DFT results

Compound	Space group	Case	Method	Result	experiment
AlAsSeZn	R3m	-	DD-r2SCANH with spin-orbit coupling	calculated bandgap energy 2.6 eV	-
cubic perovskite barium zirconate	-	no spin	DFT (r2SCAN)	mass density 6.18 g cm⁻³; cohesive energy (E_coh) 6.85 eV atom⁻¹	BaZrO3 (cubic, Pm-3m): density 6.26 g/cm³ (theoretical (X-ray) density)